Computed values

formula; system; functional; remark; result
H_i near SiO2/4H-SiC on the polar (0001) and (0001̄) faces (model 3); 2.0 Å into the amorphous SiO2 from interface 2, the C face, (000-1), of 4H-SiC against SiO2, bonded to 1 C at charge +1, bonded to 1 C at charge -1; HSE06; "one site in one model; includes a wider rearrangement of the stack; its depth differs with its charge; this method missed its lab check"; "(+1/-1) charge transition level above the VBM of 4H-SiC 1.00 eV; EC − E(+1/-1) for 4H-SiC 2.14 eV; Et − Ev (+1/-1), a-SiO2 3.58 eV; (+1/-1) charge transition level below the CBM of amorphous SiO2 3.89 eV"
interstitial C near the interface of Al2O3 on 4H-SiC(0001); 2.8 Å into the amorphous Al2O3 from interface 1, the Si face, (0001), of 4H-SiC against Al2O3, bonded to 1 Al + 2 O at charge +2, bonded to 2 Al + 1 H + 1 O at charge -2; HSE06; "one site in one model; a metastable level; its depth differs with its charge; this method missed its lab check"; "(+2/+1) charge transition level above the VBM of 4H-SiC 1.10 eV; EC − E(+2/+1) for 4H-SiC 2.03 eV; Et − Ev (+2/+1), a-Al2O3 2.98 eV; (+2/+1) charge transition level below the CBM of amorphous Al2O3 2.46 eV"